HSE06 predicts that HRbS (#11) has a computed largest eigenvalue gap in the neighborhood of the Fermi level of 4.341 eV and a computed gap between the highest occupied and lowest unoccupied levels of 4.341 eV.
r2SCANh gives Sn3Ge3Se5Te (P1) a computed largest eigenvalue gap in the neighborhood of the Fermi level of 0.581 eV and a computed gap between the highest occupied and lowest unoccupied levels of 0.581 eV.
HSE06 predicts that a neutral missing Hg atom (VHg) (site 2 of 3) in Br2Hg5O4 (#72) (supercell of 44 atoms) has a computed largest eigenvalue gap in the neighborhood of the Fermi level of 1.291 eV and a computed gap between the highest occupied and lowest unoccupied levels of 0.000 eV.
HSE06 gives Ir substituting for Zr (Ir_{Zr}) in cubic O7V2Zr (#205) (site fraction 1/4) a computed largest eigenvalue gap in the neighborhood of the Fermi level of 1.192 eV, a computed gap between the highest occupied and lowest unoccupied levels of 1.041 eV, a total magnetic moment per cell of 1 μB and a largest single-site spin moment (m_max) of 0.544 μB. Measurements on undoped O7V2Zr (Pa-3) find an optical gap of 2.05 eV (ceramic, 298 K, UV-vis absorption).
rVV10 gives a neutral missing Mo atom (VMo) (site 1 of 3) in Mo3S6Se4W2 (#8) (supercell of 30 atoms) a computed largest eigenvalue gap in the neighborhood of the Fermi level of 0.343 eV and a computed gap between the highest occupied and lowest unoccupied levels of 0.040 eV.
rVV10 gives a neutral Se vacancy (site 4 of 4) in Sn3Ge5Se5Te3 (Cm) (32-atom cell) a computed largest eigenvalue gap in the neighborhood of the Fermi level of 0.383 eV and a computed gap between the highest occupied and lowest unoccupied levels of 0.383 eV.
DD-RSH-CAM predicts that Y substituting for Ca (YCa) in calcium aluminum oxide (Ca2Al2O5) (#46) (site fraction 1/8) has a computed largest eigenvalue gap in the neighborhood of the Fermi level of 4.052 eV, a computed gap between the highest occupied and lowest unoccupied levels of 2.546 eV and a total magnetic moment per cell of 1 μB.
HSE06 gives P substituting for N (site 5 of 5) in Sc3In3Ga2N8 (C2/m) (1 in 24) a computed largest eigenvalue gap in the neighborhood of the Fermi level of 1.687 eV and a computed gap between the highest occupied and lowest unoccupied levels of 1.687 eV.
HSEsol gives a neutral O vacancy (site 6 of 6) in Sr2H3B5O11 (C2) (42-atom cell) a computed largest eigenvalue gap in the neighborhood of the Fermi level of 5.509 eV and a computed gap between the highest occupied and lowest unoccupied levels of 5.509 eV.
PBE0-1/3 gives Sb substituting for Hg (SbHg) in Ag2HgS4Si (#31) (site fraction 1/4) a computed largest eigenvalue gap in the neighborhood of the Fermi level of 2.404 eV, a computed gap between the highest occupied and lowest unoccupied levels of 2.404 eV, a total magnetic moment per cell of 1 μB and a largest single-site spin moment (m_max) of 0.324 μB.
r2SCAN+D3(BJ)-ATM predicts that N substituting for O (NO) (4-fold site) in lanthanum zirconium oxide (La4Zr3O12) (#148) (site fraction 1/24) has a computed largest eigenvalue gap in the neighborhood of the Fermi level of 2.299 eV and a computed gap between the highest occupied and lowest unoccupied levels of 1.075 eV.
GFN1-xTB (tight binding) predicts that NbMo2ReS8 (Imm2) (remark: doubtful: it relaxed to a cell whose proportions differ from the given one's by over 8%) has a computed largest eigenvalue gap in the neighborhood of the Fermi level of 0.552 eV and a computed gap between the highest occupied and lowest unoccupied levels of 0.552 eV.